Simulation summary

Formula & Space group & System & Method & Remark & CBM effective mass [m0] \\
\hline
indium monosulfide & No. 194 & freestanding sheet, 4 layers thick & PBE+D3(BJ) & - & 0.20 \\
hafnium trisulfide & No. 11 & freestanding sheet, 2 layers thick & PBE+D3(BJ) & - & 0.43 \\
ordered SnS$_{1.5}$Se$_{0.5}$ & No. 8 & freestanding sheet, number of layers: 1 & r2SCAN+D3(BJ) & doubtful & 0.36 \\
Sn2SiHfO8 & Pmmm & - & PBEsol & - & 0.28 \\
In$_4$Ga$_2$Se$_5$S & No. 8 & - & r2SCAN+D4 & - & 0.13 \\
ordered GaTe$_{0.5}$Se$_{0.5}$ & No. 164 & freestanding sheet, 3 layers thick & PBE+D3(BJ) & - & 0.13 \\
SnPtS$_2$Se$_2$ & No. 12 & - & GLLB-SC & - & 0.44 \\
ordered In$_{0.5}$Al$_{0.25}$Ga$_{0.25}$Se$_{0.5}$Te$_{0.5}$ & No. 6 & freestanding sheet, number of layers: 1 & PBE+D3(BJ) & - & 0.19 \\